an O vacancy with added S near the interface of amorphous HfO2 on amorphous Al2O3, 0.1 Å into the amorphous Al2O3 from interface 1 by DFT-HSE06 (remark: one site in one model; the passivant doesn't stay bonded at the defect; its depth differs with its charge; this method missed its lab check) → Fermi contact coupling of 33S at the atom carrying the most spin, charge state +5 50.3 MHz